Relaxed structures from a DFT study of the gas-phase protolysis CrO2Cl2 + CH3CH(CH3)OH → CrO2(CH3CH(CH3)O)Cl + HCl

They can include metastable forms and fragments. Learned potentials proposed many of the starting structures.

A free molecule (3 C, 1 Cl, 1 Cr, 7 H and 3 O atoms, singlet), relaxed in ωB97X-D3(BJ):
15
pbc="F F F"
Cr 1.158 -1.027 -1.405
C -0.348 -0.421 1.64
H 0.486 -0.778 2.262
H -1.117 0.01 2.3
H -0.79 -1.279 1.11
C 0.129 0.633 0.654
H 0.594 1.47 1.203
C -0.967 1.167 -0.257
H -1.459 0.346 -0.802
H -0.555 1.879 -0.987
H -1.729 1.685 0.345
O 1.226 0.098 -0.124
Cl 0.998 0.03 -3.256
O 2.446 -1.866 -1.41
O -0.072 -1.946 -1.273
